Calculated properties

4H-SiC(000-1), with one H on each top C atom, after replacing 12.2 H per nm² by Cl, 0.98 nm² cell by rev-vdW-DF2//r2SCAN+rVV10 (remark: a rebuilt layer, which a real surface needn't reach; on the hexagonally stacked one of this polytype's two terraces; r2SCAN+rVV10 missed its lab check on level shifts) => shift of the vacuum level from the unmodified surface, relative to the potential deep in the slab 2.62 eV
AlMe2(OiPr) adsorbed on fluorinated bixbyite Y2O3(111), with 3.1 bridging F per nm², molecular adsorption, coverage 0.52 nm⁻² by ωB97M-V//r2SCAN+rVV10 (remark: not checked against measurements; counts from the monomer, though the vapour can be largely dimers) => adsorption energy, negative when adsorption is favourable -3.46 eV
Si(100)-(2×1) surface made up of H–Si–Si–OH dimers with all OH groups on one side of the row, loss peak (mostly the O-H stretch of OH bonded to Si) in the infrared difference spectrum (after less before, reacting groups only, field normal to the surface, 20 cm-1 line width) of the step O-H* + MoO2Cl2 → O-MoO2Cl* + HCl, supercell cross-section 1.2 nm² by r2SCAN+rVV10 (remark: not checked against measurements; the product may have lower forms) => IR intensity loss per cell (equivalent single line of the same peak height) 19 km/mol
SiGe (F-43m) with Pb replacing 1.56% of the Si atoms (3.7×10²⁰ cm⁻³), ordered alloy, neutral dopants in a periodic supercell, undoped r2SCAN lattice parameters, without SOC by TASK on r2SCAN geometries (remark: not checked against measurements) => number of free carriers per dopant atom in the host bands 0.00
an O vacancy with added F near the interface of monoclinic HfO2(001) on amorphous SiO2, 0.8 Å into the monoclinic HfO2 from interface 2 by TASK (remark: one site in one model; shallow levels aren't counted; includes a wider rearrangement of the stack) => preferred charge state with EF at the top of the valence band of monoclinic HfO2 1 e, stable charge with the Fermi level at the CBM of monoclinic HfO2 -1 e
Nb2N (P-31m), O migration by the interstitial mechanism by RPBE on rescaled r2SCAN geometries (remark: not checked against measurements) => Em (3D diffusion, without ZPE) 2.46 eV, migration energy Em for three-dimensional diffusion including r2SCAN ZPE 2.46 eV
RuCp2 adsorbed on α-quartz SiO2(0001) with 9.7 F per nm², molecular adsorption, coverage 0.70 nm⁻² by r2SCAN+rVV10 (remark: not checked against measurements) => adsorption energy, negative when adsorption is favourable -0.38 eV
interstitial Cl in amorphous In-Ga-Zn oxide (In:Ga:Zn = 2:3:1), at a site where it rests at charge -1 as a chloride ion, with Cl bonded to Zn at 2.40 Å, In at 2.50 Å, Fermi level at the conduction band minimum, against ½Cl2 by HSE06 (relaxed in HSE06) (remark: a learned potential made the glass; not checked against measurements; one site in one model; includes a lasting rearrangement of the glass) => formation energy in charge state -1 -1.96 eV
the reactant complex of the gas-phase ligand exchange Ir(CH2CHCH2)(CO)3 + Zn(C2H5)2 → Ir(C2H5)(CO)3 + Zn(CH2CHCH2)(C2H5), singlet by r2SCAN-D4//ωB97X-D3(BJ) (remark: not checked against measurements) => enthalpy change from the free reactants at 298 K -13.6 kJ mol⁻¹
amorphous InGaZnO_x (In/Ga/Zn molar ratio 2/1/1), In atom (bonded to 6 O at 2.11 to 2.23 Å), melt-quench model no. 8, without defects by HSE06 on r2SCAN geometries (remark: such values missed their lab check, which had only other elements; a learned potential made the glass; the sign means little, as η is near 1) => QCC C_Q for In-115 -156 MHz
m-HfO2, copper interstitial next to a nitrogen substitutional on oxygen, charge -1, spin 1/2, on the O site with 4 Hf at a mean 2.20 Å, about C1 symmetry, nucleus: O with 4 Hf at 2.11 to 2.29 Å, 2.87 Å from the atom with the most spin by HSE06 (remark: this charge is never the stable one) => l = 1 component of the spin population in the atom's PAW sphere 0.032 electrons
beta-Si3N4 (P63/m), vacancy of N next to interstitial H, on the N site with 3 Si neighbours at a mean 1.73 Å, net spin 0 μB at charge +2 and 1 μB at charge +1 by DD-r2SCAN (remark: one charge is never the lowest (negative U); other motions may carry the capture; such barriers missed their lab check, and real ones can be far lower) => ΔEb for e⁻ capture (Marcus), initial charge state +2 1.32 eV
Si0.5Ge0.5(100)-(2×1), with one H on each dimer atom, recoil ejection of SiH from the surface, kick along the outward normal to the group SiH as a whole, which has 2 Si-Si and 1 Si-Ge bonds to the surface and whose Si lies 1.54 Å below the highest atom, 1.22 nm² cell at 0 K by r²SCAN (remark: Bader's method divides the host's own bonds unreliably) => Bader partial charge on the recoil silicon atom before it is kicked 0.66 e, average QTAIM charge of the Ge atoms directly bonded to it before the impulse 0.09 e, average QTAIM charge of the Si atoms directly bonded to it before the impulse 0.22 e
Nb4N3 (I4/mmm), O bound to the N vacancy, lowest-energy N site, O coordinated to 6 Nb by r²SCAN (remark: not checked against measurements; the lowest interstitial has a host atom off its site, which may take a high barrier to reach; in the undisturbed crystal it would dissolve less, bind to vacancies more strongly and perhaps move faster) => vacancy trapping energy of interstitial oxygen neglecting zero-point energy (positive when trapping is favorable) 1.13 eV, ZPE-corrected binding energy of interstitial oxygen to the vacancy (positive for attraction) 1.13 eV
Si4O5N2 with an amorphous structure, reaction Si-N + HCl → Si-Cl + H-N of one molecule with one Si-N bond, single site selected for a low product, r(Si–N) = 1.84 Å, 3 O + 1 N on the attacked Si, 3 Si on the leaving N, angles to the bond 110°/142° by rev-vdW-DF2 on r2SCAN+rVV10 geometries (remark: barely checked against measurements; a learned potential made the glass; probably about 0.2 eV too low, to judge by coupled cluster on molecules) => relative TS energy ΔETS (w.r.t. the gas-phase reactant and guest-free glass) 1.74 eV, activation energy Ea from the lowest-energy pre-reaction state at the bond 0.14 eV
LiF (Fm-3m), in tension along [100], other stresses relaxed by RPBE (remark: the same calculation in r2SCAN missed its lab check; in r2SCAN an instability sets in before the peak) => ideal tensile strength (ITS, first local maximum in true stress) 3.38 GPa
bilayer of H-WSeTe (Se-W-Te from the bottom) in AbA BaB stacking, anion positions in capital letters, lowest atomic plane first by rev-vdW-DF2 (remark: not checked against measurements; sensitive to the choice of valence shells) => vdW gap d_vdW (atomic plane to atomic plane) 3.286 angstrom
amorphous InGaZnO_x (In/Ga/Zn molar ratio 1/1/2), Ga atom (neighbours O at 1.81, 1.82 and 1.86 Å; nearest metal Ga at 2.85 Å; 1.98 Å from the defect) with the most spin in its sphere at an O vacancy with one H 3.4 Å away (charge 0; as H on metal; the missing O was bonded to 2 Ga and 1 Zn; the metals nearest to the vacant site are Ga at 1.3 Å, Ga at 2.0 Å, Zn at 2.6 Å, Zn at 3.1 Å and Zn at 3.4 Å) by LAK on r2SCAN geometries (remark: not checked against measurements; a learned potential made the glass; the isotropic part lacks core polarization; this form is never the stable one in HSE06) => A_iso(⁶⁹Ga) 1080 MHz, smallest-magnitude principal value of the ⁶⁹Ga hyperfine tensor 1010 MHz, ⁶⁹Ga hyperfine principal value (intermediate in magnitude) 1013 MHz, principal ⁶⁹Ga HFCC (largest in magnitude) 1218 MHz
a-InGaO (In:Ga = 2:1), O atom (bonded to 1 In and 2 Ga; 3.45 Å from the defect) at an O vacancy (charge 0; the missing O was bonded to 3 In; nearest metals In at 1.6 Å, In at 1.9 Å, In at 2.3 Å, In at 3.3 Å and In at 3.5 Å) by r²SCAN (remark: such values missed their lab check; a learned potential made the glass) => electric quadrupole coupling constant C_Q of the O-17 nucleus 4.36 MHz, electric-field-gradient (EFG) asymmetry η 0.61
amorphous Ga2O3, Ga atom (bonded to 4 O; to 5 O without the defect; 3.67 Å from the defect) at an O vacancy (charge 0; the missing O was bonded to 4 Ga; nearest metals Ga at 2.0 Å, Ga at 2.1 Å, Ga at 2.3 Å, Ga at 2.3 Å and Ga at 3.1 Å) by r²SCAN (remark: such values missed their lab check; a learned potential made the glass) => ⁷¹Ga C_Q 16.6 MHz, electric-field-gradient (EFG) asymmetry η 0.07
reaction Rh(C2H4)2(acac)* → Rh(CH3C(O)CHC(CH2)O)(C2H4)2* + H* on Rh(111) precovered with 10.2 O per nm², 1.57 nm² cell, acac: acetylacetonate by harmonic transition-state theory on rev-vdW-DF2 (remark: this method missed its lab check on clean surfaces' barriers; any barrier to entering the layer is left out; may be too fast, as any rise to the separated fragments isn't counted) => log10 of the reactive sticking coefficient at 300 °C, neglecting site blocking by the layer -3.4
gaseous Se(iPr)2, name: diisopropylselenium by G0W0@ωB97X-D3(BJ)//ωB97X-D3(BJ) (remark: not checked against measurements) => binding energy of occupied level 14 counted down from the HOMO, degenerate levels counted once 21.4 eV, binding energy of occupied level 15 counted down from the HOMO, degenerate levels counted once 22.5 eV, binding energy of occupied level 16 counted down from the HOMO, degenerate levels counted once 25.0 eV, binding energy of occupied level 17 counted down from the HOMO, degenerate levels counted once 25.5 eV
uncovered (0001) surface of the hexagonal phase of La2O3, ordered monolayer of the phosphonic acid C8H19O3P (R-PO(OH)2 → RPO3H* + H*, R = octyl, H* on a surface anion), surface density 4.99 molecules per nm², 2 in each cell by BEEF-vdW on rev-vdW-DF2 geometries (remark: not checked against measurements; protons moved, so the layer isn't quite the equation's product; includes a rearrangement of the surface) => monolayer formation energy per molecule from the uncoated substrate and the vapor (negative values favorable) -2.17 eV
wurtzite AlN (P63mc), calcium substitutional on aluminum next to a carbon substitutional on nitrogen, charge +1, spin 1/2, about Cs symmetry, nucleus: Al with 4 N at 1.85 to 1.91 Å, 1.91 Å from the atom with the most spin, mean of 2 alike by DD-PBE0 on HSE06 geometries (remark: this charge is never the stable one; the sign means little, as η is near 1) => ²⁷Al nuclear quadrupole coupling constant (NQCC) 6.37 MHz
surface reaction BH3_ads → BH2_ads + H_ads on Mo(321) with 3.6 × 10¹⁴ cm⁻² of preadsorbed N(CH3)2, cell cross-section 1.11 nm^2 by harmonic transition-state theory on r2SCAN+rVV10//rev-vdW-DF2 (remark: the same calculation in rev-vdW-DF2 missed its lab check on clean surfaces' barriers; any barrier to entering the layer is left out) => log10 of the reactive sticking coefficient at 300 °C, neglecting site blocking by the layer 0.0
polar orthorhombic (Pca21) ZrO2 with N on 3.12% of the anion sites and H on 3.12% of the anion sites, shift-across path via Pbcm (O crosses the cation planes), homogeneous reversal, Zr32O60N2H2 cell, zero stress by LDA (remark: not checked against measurements) => polarization switching barrier 136.8 meV per formula unit, energy difference between the reversed and initial states at fixed dopant positions 12.4 meV per formula unit, spontaneous polarization Ps (half the switched charge along c) 65.8 μC cm⁻²
thermal ALD of MoSi2 on Si-terminated tetragonal MoSi2(112) using MoF5 and then SiH4, doses: 10 Pa for 2 s then 100 Pa for 10 s, with 5 s purges by a mean-field microkinetic model on rev-vdW-DF2 (worse than guessing on published processes) (remark: this model missed its lab check; growth from the precursor alone may be false; saturation is unsure, as dense layers rebuild the surface; by-products leave only because the model's crowding weakens their binding; unlimited, CVD-like growth from an endless supply of gas, off the film's composition) => net number of Si atoms deposited per unit area per cycle at 200 °C 0.18 atoms/nm²
reaction 5 Ni(CH2CHCH2)Cp(g) + 8 AlI3(g) + 5/2 H2(g) → Ni5Al3(s) + 5 AlCp(g) + 5 C2H2(g) + 12 I2(g) + 5 CH4(g) by ωB97M-V with measured sublimation enthalpies and rev-vdW-DF2's formation energy of the solid (remark: this method missed its lab check) => reaction enthalpy at 298 K 22.41 eV
BN (F-43m), C on N's site next to C on N's site, charge -1, spin 1/2, about C2v symmetry, nucleus: B with 4 N at 1.55 to 1.57 Å, 3.05 Å from the atom with the most spin, mean of 4 alike by PBEsol on HSE06 geometries => ¹¹B Fermi contact term A_iso 0.95 MHz, axial part b of the boron-11 hyperfine tensor (where A∥ = a + 2b) 0.72 MHz, e²qQ/h for ¹¹B -0.14 MHz, spin density integrated over the atom's Voronoi cell 0.004 electrons
H loss from adsorbed NH3 to give NH2* and H* on the Al/Co termination of CoAl(110) after preadsorption of 6.6 AlCl/nm², cell cross-section 0.91 nm^2 by harmonic transition-state theory on RPBE//rev-vdW-DF2 (remark: any barrier to entering the layer is left out) => log10 of the reactive sticking coefficient at 300 °C, neglecting site blocking by the layer -11.2
acid dissociation [La(C2HO4)(H2O)7]²⁺ ⇌ [La(C2O4)(H2O)7]⁺ + H⁺ in water, ligand, in any protonation state: oxalate by PBE0-D3(BJ)/SMD//B3LYP-D4 with no outer waters and a literature proton hydration energy (remark: the same calculation in ωB97M-V/SMD missed its lab check; the method's mean absolute error on like measurements is 4.1 log units) => ionisation constant pKa at 25 °C 1.2
cyclo-C(CHC)CHCHCHCH adsorbed on the Al/Ru-terminated RuAl(110) surface by rev-vdW-DF2 => Bader charge on the adsorbate (net) -1.24 e, work function change upon adsorption at one adsorbate per 1.01 nm² -0.59 eV, highest harmonic vibrational frequency of the adsorbate 3105 cm^-1